Simulation summary

With HISS, we obtain for interstitial H near the interface of non-crystalline SiO2 on β-Ga2O3(010) (2.1 Å into the β-Ga2O3 from interface 2, bonded to 1 O at charge +1, bonded to 1 O at charge -1) (remark: one site in one model; shallow levels aren't counted; the H stays a proton, with its electrons on the stack's own atoms) a stable charge state at EF = VBM of β-Ga2O3 of 1 e and a lowest-formation-energy charge state, EF at CBM of β-Ga2O3 of -1 e. Calculations on interstitial O near the interface of non-crystalline Al2O3 on β-Ga2O3(-201) (3.3 Å into the amorphous Al2O3 from interface 1, bonded to 3 Al at charge +2, bonded to 3 Al + 1 Ga at charge -2) with HSE (remark: one site in one model; shallow levels aren't counted; probably a metastable form; the defect moves or rebonds away from this site; its depth differs with its charge) yield a stable charge state at EF = VBM of β-Ga2O3 of 2 e and a lowest-formation-energy charge state, EF at CBM of β-Ga2O3 of -2 e.